Simulation summary

r²SCAN+rVV10 predicts that SiH4 adsorbed on bare Ge(111), with adatoms and rest atoms (2×2) (coverage 0.60 per nm², intact) (remark: this method missed its lab check) has an E_slab+ads − E_slab − E_ads,free of -0.26 eV. rev-vdW-DF2 predicts that C2H4 adsorbed on Al-terminated θ-CuAl2(001) precovered with 10.9 N per nm² (1.46 nm² cell) (remark: this method missed its lab check on clean surfaces; the surface itself rearranges; may include a further rebuilding of the surface) has a chemisorption or physisorption energy (negative if bound) of -0.36 eV and a coverage-induced change in adsorption energy from the clean surface (positive if weaker) of 0.82 eV. RPBE-D3//r²SCAN+rVV10 gives O on the clean (-111) surface of monoclinic HfO₂ (coverage 0.76 per nm²) (remark: not checked against measurements) an E_slab+ads − E_slab − E_ads,free of -2.47 eV and an adsorption energy with respect to 1/2 O₂(g) of 0.43 eV. HSE06-D3//r²SCAN+rVV10 predicts that CF adsorbed on hydroxylated m-ZrO₂(-111), 4.5 bridging OH nm⁻² (coverage 0.75 per nm², intact) (remark: not checked against measurements; at best metastable, as a reacted form is lower in r2SCAN+rVV10; a bond of the surface opens) has an E_slab+ads − E_slab − E_ads,free of -2.09 eV. RPA@PBEsol//r²SCAN+rVV10 gives MeNH2 adsorbed on TiN(111), with a full layer of NH in the places of the next N (coverage 1.08 per nm², intact) (remark: not checked against measurements; an idealized termination) an E_slab+ads − E_slab − E_ads,free of -0.24 eV. r²SCAN+rVV10 gives iPrCpH adsorbed on hydroxylated α-Al2O3(0001), with 15.3 bridging OH per nm² (coverage 0.73 per nm², intact) (remark: not checked against measurements) an E_slab+ads − E_slab − E_ads,free of -0.79 eV. RPBE-D3//r²SCAN+rVV10 gives SiH₃(NiPr₂) on clean Si(100)-p(2×2) with buckled dimers (coverage 0.85 per nm², intact) (remark: the same calculation in r2SCAN+rVV10 missed its lab check; at best metastable, as a reacted form is lower in r2SCAN+rVV10) an E_slab+ads − E_slab − E_ads,free of -0.93 eV. HSE06-D3//r²SCAN+rVV10 gives TiCl₄ on clean GaN(10-10) (coverage 1.01 per nm², intact) (remark: not checked against measurements; partly dissociated, with a bond stretched by over 18%) an E_slab+ads − E_slab − E_ads,free of -3.89 eV.